Computed values

a 4-atom Sn cluster on Ru(0001), with a full layer of H in fcc hollows, lowest form found, unreacted with the surface / DFT-PBEsol (remark: the same calculation in r2SCAN+rVV10 missed its lab check; the program warned about an electronic state) / binding energy per atom relative to free atoms (positive = bound): 3.87 eV